DFT results

Crystal	Space group	System	Theory	Remark	Result
ZrTa	Cmmm	-	PBE	doubtful: it includes the strain energy of another functional's geometry	energy relative to the P-3m1 phase -90.11 meV/atom
colquiriite-type LiCaVF<sub>6</sub>	-	-	r²SCAN	-	net magnetization 0.22 μB/atom
NiAs-type MoN	P63/mmc	+1% uniaxial strain along [0001]	MACE-MPA-0 (machine-learned potential)	without LO-TO splitting	top zone-centre optical mode 372 cm⁻¹
trigonal CdSiBi<sub>2</sub>	No. 156	-	LDA	-	atomic volume 32.7 Å3/atom